First-principles data

With r²SCAN+rVV10, we obtain for a (310) slab of (pentafluorophenyl)silver(I) (AgC₆F₅) (Cmcm) (F (out of C₂F₂) termination above F (out of C₂F₂), C, CF (out of C₂F), F, C (out of C₂F), F, C₂F (out of C₂F₂), C, 2 Ag, C, C₂F (out of C₂F₂) and C) a tensile surface stress averaged over directions of 0.1 N/m.
Calculations on a zinc divacancy (V_Zn–V_Zn) in zinc-blende ZnTe with HSE (remark: the host may rearrange around v_Zn–v_Zn(0); v_Zn–v_Zn can rearrange into a lower defect) yield a net spin moment (charge 0) of 0 μB.
With PBE0, we obtain for Ca on Zr's site next to Hf on Zr's site in monoclinic ZrO2 (P21/c) (remark: the host may rearrange around Ca_Zr–Hf_Zr(0); the host may rearrange around Ca_Zr(0)) a binding energy (positive if they attract) (Ca_Zr(0) + Hf_Zr(0) → Ca_Zr–Hf_Zr(0)) of 0.00 eV.
Calculations on the neutral palladium vacancy (V_Pd) in SrPd₂P₄ (Fddd) (Pd-rich) with r²SCAN yield a formation energy of 1.39 eV.
With HSE, we obtain for a (10-14) slab of magnesium carbodiimide (MgCN₂) (R-3m) (N termination above MgC, from the bulk band edges) an electron affinity of 1.71 eV.
With r²SCAN, we obtain for the complex formed by nitrogen on the sulfur site and the tungsten vacancy (N_S–V_W) in 2H-tungsten(IV) sulfide a transition level above valence band (0/-1) of 0.00 eV and a transition level above valence band (-1/-2) of 0.45 eV.
With r²SCAN, we obtain for the (101) surface of Cu4P3Se4 (P-1) (ending in CuSe over P, from the bulk band edges) an ionization potential of 5.25 eV.
Calculations on the (010) surface of GaAlS3 (Cc) (ending in GaS (out of GaAlS3) over AlS2 (out of GaAlS3) and GaAlS3) with r²SCAN yield a surface energy of 0.58 J/m².
With r²SCAN, we obtain for the Nb₂AuSn(001) surface (I4/mmm) (2 Nb termination above AuSn) a work function of 4.94 eV.
With HSE, we obtain for the AgCuIn₂S₄(101) surface (I-4) (S termination above In, from the bulk band edges) an ionization potential of 6.13 eV.
Calculations on the (11-24) surface of SmZnTl (P63/mmc) (ending in SmZnTl over SmZnTl) with r²SCAN yield a tensile surface stress averaged over directions of 0.5 N/m.
With r²SCAN with HSE06 band edges, we obtain for Si vacancy in BaZn2Si2O7 (Cmcm) a transition level above valence band (+2/+1) of 0.87 eV, a transition level below conduction band (+2/+1) of 4.40 eV, a transition level above valence band (+1/0) of 1.84 eV, a transition level below conduction band (+1/0) of 3.43 eV, a transition level above valence band (0/-1) of 2.63 eV and a transition level below conduction band (0/-1) of 2.64 eV.